Calculations on a (1 0 0)-oriented tetragonal BiLaO2Te surface (I4mm, No. 107) (4.0 Å film) with BEEF-vdW yield an E_vac − E_CBM of 3.09 eV.
With HISS, we obtain for yttrium on the scandium site (YSc) in a sheet of scandium selenide ScSe2 (1 in 12) an E_vac − E_CBM of 3.99 eV.
With HSE06, we obtain for a (1 0 0)-oriented tetragonal intermetallic CsMgBi surface (P4/nmm, No. 129) (10.0 Å film) an E_vac − E_CBM of 2.29 eV.
With PBEsol, we obtain for a (1 0 1)-oriented alpha-thorium tetrachloride surface (11.5 Å film) an E_vac − E_CBM of 4.28 eV.
Calculations on the (001) surface of KHgS (C2/m) (21.3 Å film) with PBE0@PBE yield an E_vac − E_CBM of 1.49 eV.
With LDA, we obtain for a 2D slab of trigonal CdAt2 (P-3m1, No. 164) (2 layers) an E_vac − E_CBM of 4.43 eV.
Calculations on a (1 1 0)-oriented monoclinic strontium pyroniobate surface (C2/m, No. 12) (5.6 Å film) with r2SCAN+D3(BJ) yield an E_vac − E_CBM of 2.25 eV.
With HSE06, we obtain for the (100) surface of ErAgTe2 (P-421m) (3.5 Å film) (remark: doubtful) an E_vac − E_CBM of 4.22 eV.
With r²SCAN, we obtain for the (11-20) surface of Ti3Pt2NiGe3 (P3m1) (4.1 Å film) an E_vac − E_CBM of 4.07 eV.
With r²SCAN, we obtain for a (0 0 1)-oriented tetragonal chromium(II) bromide surface (P4_2/mnm, No. 136) (7.5 Å film) an E_vac − E_CBM of 5.24 eV.
Calculations on a (0 1 0)-oriented orthorhombic Al5PAsSb3 surface (Imm2, No. 44) (4.2 Å film) with SOGGA yield an E_vac − E_CBM of 3.82 eV.
With r²SCAN, we obtain for a (1 0 0)-oriented monoclinic ordered AlP0.6As0.4 surface (C2, No. 5) (17.6 Å film) an E_vac − E_CBM of 4.61 eV.